[LAK + Landauer transport] [1-10]-axis Σ11 (113) symmetric tilt CSL boundary with silicon solute atoms in body-centred cubic tungsten, substituted for W, areal solute concentration 3.0 atoms/nm² (remark: the same calculation in r2SCAN missed its lab check on pure metals' clean boundaries; the functionals differ widely on the added resistance; may not be converged): segregation-induced change in GB specific resistance = 0.49 fΩ m², RA = 1.97 fΩ m², electron reflection coefficient R (mean) = 59.7 %, Landauer conductance per unit area = 0.3027 ×10¹⁵ S/m²
[LAK with a full core hole on r²SCAN geometries] non-crystalline In–Ga–Zn oxide with [In]:[Ga]:[Zn] = 2:1:1, O atom (neighbours Ga at 1.83 Å (which has 4 O), Ga at 1.91 Å (5 O), In at 2.07 Å (6 O)), pristine, quenched model 6, 1 eV broadening, energies calibrated against the measured ZnO peak (remark: not checked against measurements; a learned potential made the glass): maximum cross-section σ_max of the 1st of 2 O K-edge absorption peaks = 1.46 Mb, maximum cross-section σ_max of O K-edge absorption peak 2 of 2 = 0.66 Mb